With rev-vdW-DF2 with HSE06 band edges, we obtain for a Pd interstitial defect in bixbyite Dy2O3 (μ_i = μ_i(pure element) for every species) (remark: a lower state may be missing; the guest's 4f shell is frozen; not checked against measurements) a midgap formation energy of 3.40 eV and a favored charge state for the Fermi level at the gap center of 0.00 e. Calculations on a Sb atom occupying a Bi lattice site in tellurobismuthite (Bi2Te3) (μ_i = μ_i(pure element) for every species) with rev-vdW-DF2 with HSE06 band edges (remark: not checked against measurements) yield a midgap formation energy of 0.28 eV and a favored charge state for the Fermi level at the gap center of 0.00 e. Calculations on a Cu atom occupying an Al lattice site in tetragonal Al2SbAs [P-4m2] (atomically ordered alloy, each species in equilibrium with its pure elemental phase) with HSE06 (remark: not checked against measurements) yield a midgap formation energy of 1.77 eV, a favored charge state for the Fermi level at the gap center of -1 e, a formation energy in the 0 charge state with the Fermi level at the valence band maximum of 2.07 eV, a formation energy in the -1 charge state with the Fermi level at the valence band maximum of 2.44 eV and a formation energy in the -2 charge state with the Fermi level at the valence band maximum of 3.41 eV. With r2SCAN with HSE06 band edges, we obtain for interstitial Cr in Si2CN4 [Aea2] (with the pure elements as reservoirs) (remark: a lower state may be missing; not checked against measurements) a midgap formation energy of 2.11 eV and a favored charge state for the Fermi level at the gap center of 1 e. Calculations on a Sr atom occupying an Al lattice site in monoclinic GaAl7N8 [Cm] (alloy with ordered site occupancy, 2a crystallographic site with 4 adjacent nitrogen atoms, 1.90 Å away on average, μ_i set to the energy per atom of each pure element) with r2SCAN with HSE06 band edges (remark: not converged with the cell's size; not checked against measurements) yield a midgap formation energy of 4.90 eV and a favored charge state for the Fermi level at the gap center of -1 e. Calculations on an Er atom occupying an Al lattice site in cubic Al8SbAs7 [F-43m] (ordered alloy, 16e site, 4 As neighbours at a mean 2.48 Å, pure elements as reservoirs) with rev-vdW-DF2 with HSE06 band edges (remark: the guest's 4f shell is frozen; not checked against measurements) yield a midgap formation energy of -0.15 eV and a favored charge state for the Fermi level at the gap center of 0.00 e. With HSE06, we obtain for an Au atom occupying a Si lattice site in tetragonal HfSiO4 [I41/amd] (μ_i = μ_i(pure element) for every species) (remark: not checked against measurements) a midgap formation energy of 11.85 eV, a favored charge state for the Fermi level at the gap center of -1 e, a formation energy in the +1 charge state with the Fermi level at the valence band maximum of 12.24 eV, a formation energy in the 0 charge state with the Fermi level at the valence band maximum of 13.42 eV, a formation energy in the -1 charge state with the Fermi level at the valence band maximum of 15.47 eV and a formation energy in the -2 charge state with the Fermi level at the valence band maximum of 19.18 eV. With HSE06, we obtain for an I atom occupying a Sb lattice site in tetragonal GaAlSb2 [P-4m2] (atomically ordered alloy, each species in equilibrium with its pure elemental phase) (remark: not checked against measurements) a midgap formation energy of 1.32 eV, a favored charge state for the Fermi level at the gap center of 2 e, a formation energy in the +2 charge state with the Fermi level at the valence band maximum of 0.23 eV and a formation energy in the 0 charge state with the Fermi level at the valence band maximum of 2.04 eV. With r2SCAN with HSE06 band edges, we obtain for a Ni atom occupying a Zn lattice site in cubic Zn4SeS3 [P-43m] (atomically ordered alloy, each species in equilibrium with its pure elemental phase) (remark: not checked against measurements) a midgap formation energy of 1.42 eV and a favored charge state for the Fermi level at the gap center of 0.00 e. Calculations on a Pb atom occupying an Al lattice site in tetragonal InAlP2 [P-4m2] (μ_i = μ_i(pure element) for every species) with r2SCAN with HSE06 band edges (remark: not checked against measurements) yield a midgap formation energy of 2.34 eV and a favored charge state for the Fermi level at the gap center of 1 e. Calculations on a Pt atom occupying a Zn lattice site in cubic MgZn7Se8 [F-43m] (ordered alloy, Wyckoff position 4b coordinated by 4 Se atoms at 2.47 Å on average, using elemental reservoirs) with r2SCAN with HSE06 band edges (remark: not checked against measurements) yield a midgap formation energy of 2.96 eV and a favored charge state for the Fermi level at the gap center of 0.00 e. With rev-vdW-DF2 with HSE06 band edges, we obtain for a Be atom occupying a Mg lattice site in tetragonal MgF2 (μ_i = μ_i(pure element) for every species) (remark: not checked against measurements) a midgap formation energy of 1.99 eV and a favored charge state for the Fermi level at the gap center of 0.00 e. With r2SCAN with HSE06 band edges, we obtain for a Sn atom occupying a P lattice site in cubic Ga3AlP4 [P-43m] (atomically ordered alloy, each species in equilibrium with its pure elemental phase) (remark: not checked against measurements) a midgap formation energy of 2.57 eV and a favored charge state for the Fermi level at the gap center of -1 e. With HSE06, we obtain for interstitial N in Ga7AlAs8 [F-43m] (an ordered alloy, with the pure elements as reservoirs) (remark: a lower state may be missing; not checked against measurements) a midgap formation energy of 2.27 eV, a favored charge state for the Fermi level at the gap center of 0.00 e, a formation energy in the 0 charge state with the Fermi level at the valence band maximum of 2.27 eV and a formation energy in the -1 charge state with the Fermi level at the valence band maximum of 3.34 eV. Calculations on an Ir atom occupying a Ga lattice site in cubic GaAl3P4 [P-43m] (atomically ordered alloy, each species in equilibrium with its pure elemental phase) with rev-vdW-DF2 with HSE06 band edges (remark: not checked against measurements) yield a midgap formation energy of 2.41 eV and a favored charge state for the Fermi level at the gap center of 0.00 e. Calculations on an Ir atom occupying a Mo lattice site in 2H-MoSe2 (μ_i = μ_i(pure element) for every species) with r2SCAN+rVV10 with HSE06 band edges (remark: a lower state may be missing; not checked against measurements) yield a midgap formation energy of 3.40 eV and a favored charge state for the Fermi level at the gap center of 0.00 e. Calculations on a Cd atom occupying a Sc lattice site in monoclinic ScAl7N8 [Cm] (atomically ordered alloy, each species in equilibrium with its pure elemental phase) with rev-vdW-DF2 with HSE06 band edges (remark: not checked against measurements) yield a midgap formation energy of 4.94 eV and a favored charge state for the Fermi level at the gap center of -1 e. Calculations on a Te atom occupying a P lattice site in 3C-GaP (μ_i = μ_i(pure element) for every species) with r2SCAN with HSE06 band edges (remark: not checked against measurements) yield a midgap formation energy of 1.01 eV and a favored charge state for the Fermi level at the gap center of 1 e. Calculations on Ca on In's site in InAl3P4 [P-43m] (an ordered alloy, with the pure elements as reservoirs) with rev-vdW-DF2 with HSE06 band edges (remark: not checked against measurements) yield a midgap formation energy of -0.04 eV and a favored charge state for the Fermi level at the gap center of -1 e. Calculations on an I atom occupying an As lattice site in cubic BAs (μ_i = μ_i(pure element) for every species) with rev-vdW-DF2 with HSE06 band edges (remark: not checked against measurements) yield a midgap formation energy of 5.55 eV and a favored charge state for the Fermi level at the gap center of 1 e. With HSE06, we obtain for an Ir atom occupying a Zn lattice site in tetragonal MgZnSe2 [P-4m2] (atomically ordered alloy, each species in equilibrium with its pure elemental phase) (remark: a hybrid suits this metal reservoir poorly; not checked against measurements) a midgap formation energy of 3.45 eV, a favored charge state for the Fermi level at the gap center of 0.00 e, a formation energy in the +2 charge state with the Fermi level at the valence band maximum of 2.20 eV, a formation energy in the +1 charge state with the Fermi level at the valence band maximum of 2.48 eV, a formation energy in the 0 charge state with the Fermi level at the valence band maximum of 3.45 eV and a formation energy in the -1 charge state with the Fermi level at the valence band maximum of 5.86 eV. With r2SCAN with HSE06 band edges, we obtain for a P atom occupying a Zn lattice site in orthorhombic MgZnO2 [Pmc21] (atomically ordered alloy, each species in equilibrium with its pure elemental phase) (remark: an unsure finite-size correction; not checked against measurements) a midgap formation energy of -1.18 eV and a favored charge state for the Fermi level at the gap center of 3 e. With rev-vdW-DF2 with HSE06 band edges, we obtain for Sr on Si's site in ZrSiO4 [I41/amd] (with the pure elements as reservoirs) (remark: not converged with the cell's size; not checked against measurements) a midgap formation energy of 6.44 eV and a favored charge state for the Fermi level at the gap center of -2 e. Calculations on a Sr atom occupying a Hf lattice site in 1T-HfS2 [P-3m1] (μ_i = μ_i(pure element) for every species) with rev-vdW-DF2 with HSE06 band edges (remark: not checked against measurements) yield a midgap formation energy of 2.46 eV and a favored charge state for the Fermi level at the gap center of -2 e. With HSE06, we obtain for a Cd atom occupying a Ge lattice site in cristobalite-like GeSe2 [I-42d] (μ_i = μ_i(pure element) for every species) (remark: not checked against measurements) a midgap formation energy of 0.87 eV, a favored charge state for the Fermi level at the gap center of -2 e, a formation energy in the 0 charge state with the Fermi level at the valence band maximum of 1.06 eV and a formation energy in the -2 charge state with the Fermi level at the valence band maximum of 3.32 eV. Calculations on a Ru atom occupying a Ge lattice site in triclinic Ge4Se3S [P-1] (ordered alloy, Wyckoff position 2i, coordination 1 S + 2 Se, d_avg = 2.53 Å, Δμ = 0 relative to the pure elements) with r2SCAN+rVV10 with HSE06 band edges (remark: not checked against measurements) yield a midgap formation energy of 0.61 eV and a favored charge state for the Fermi level at the gap center of 0.00 e. With r2SCAN+rVV10 with HSE06 band edges, we obtain for a Si interstitial defect in α-As2Te3 [C2/m] (μ_i = μ_i(pure element) for every species) (remark: a lower state may be missing; the guest may have taken a host atom's site; not checked against measurements) a midgap formation energy of 0.62 eV. With r2SCAN+rVV10 with HSE06 band edges, we obtain for a N atom occupying a S lattice site in triclinic Ge4SeS3 [P-1] (ordered alloy, site 2i, nearest neighbors Ge ×3, mean distance 2.44 Å, μ set to pure-element values) (remark: not checked against measurements) a midgap formation energy of 1.43 eV and a favored charge state for the Fermi level at the gap center of -1 e. Calculations on a Pb atom occupying a Ta lattice site in ferroelectric LiTaO3 (μ_i = μ_i(pure element) for every species) with r2SCAN with HSE06 band edges (remark: not checked against measurements) yield a midgap formation energy of 8.42 eV and a favored charge state for the Fermi level at the gap center of -1 e. Calculations on an Ar interstitial defect in stibnite (Sb2S3) (μ_i = μ_i(pure element) for every species) with r2SCAN+rVV10 with HSE06 band edges (remark: a lower state may be missing; not converged with the cell's size; not checked against measurements) yield a midgap formation energy of 1.78 eV and a favored charge state for the Fermi level at the gap center of 0.00 e. With r2SCAN with HSE06 band edges, we obtain for a K interstitial defect in C-type La2O3 (μ_i = μ_i(pure element) for every species) (remark: a lower state may be missing; not checked against measurements) a midgap formation energy of 1.13 eV and a favored charge state for the Fermi level at the gap center of 1 e. Calculations on a Ca atom occupying a Cd lattice site in zincblende CdTe [F-43m] (μ_i = μ_i(pure element) for every species) with HSE06 (remark: not checked against measurements) yield a midgap formation energy of -1.66 eV, a favored charge state for the Fermi level at the gap center of 0.00 e and a formation energy in the 0 charge state with the Fermi level at the valence band maximum of -1.66 eV.